Simulation summary

At the rev-vdW-DF2 level, breakdown of Rh(PF$_{3}$)$_{4}$ already adsorbed on Al/Rh-terminated RhAl(110) into Rh(PF$_{3}$)$_{3}$* and PF$_{3}$* (remark: the saddle has no imaginary mode on a rigid slab) shows a Rh-P bond length in the transition state (breaking bond) of 3.00 angstrom, a q$_{ads}$(TS), net Bader charge of -0.73 e and a ZPE difference between transition state and initial state of 0.02 eV. At the rev-vdW-DF2 level, scission of surface-bound Rh(PF$_{3}$)$_{4}$ into surface-bound Rh(PF$_{3}$)$_{3}$ and PF$_{3}$ on Rh(111) shows a Rh-P bond length in the transition state (breaking bond) of 2.72 angstrom, an imaginary frequency of the transition state (magnitude, rigid slab) of 98 cm-1, a q$_{ads}$(TS), net Bader charge of -0.37 e and a ZPE difference between transition state and initial state of -0.01 eV.